According to WC, GeBi3SbS7 (space group P3m1) has a hole mass (harmonic mean over directions) of 0.392 m_e.